ordered In₀.₂₅Ga₀.₇₅P₀.₇₅Sb₀.₂₅ (Pmm2, orthorhombic), -2.4% uniaxial strain along [100] by optB88-vdW => average volume per atom 24 Å³ per atom
Mo3SnTe8 (P-6m2) by r²SCAN => computed bandgap 0.0 eV
Ag2HN (R3m) by GGA-PBE => density of states within about 0.2 eV of the Fermi energy 0.198 states/eV per atom, mean Fermi speed 2.056 10⁵ m/s
N2 Ta1 V1 (P3m1, trigonal) by PET-OMAD-S (machine-learned potential) => frequency of the lowest Γ-point optical mode (negative values denote imaginary frequencies) 61.66 cm⁻¹